Compound	Symmetry	Functional	Calculated bandgap energy [eV]	lab value
AlCuSe2	R3m, No. 160	PBE0	0.87	AlCuSe2 (chalcopyrite, I-42d): band gap = 2.7 eV (direct)
Sc2Se2Te	R3m, No. 160	M08-HX	3.20	-